At the r2SCAN+rVV10 level, NiAl(110) slab, initially bare, with N surface coverage of 17.3 atoms per square nanometre (0.92 nm² supercell) (remark: a rebuilt layer, which a real surface needn't reach; from a provisional projection) shows an avg. ICOHP(Al–Ni) before modification (intact back bonds, lifted surface Al bound to 2 added N) of -1.63 eV and a mean ICOHP of unbroken Al–Ni backbonds after surface modification (lifted surface Al bound to 2 added N) of -1.48 eV.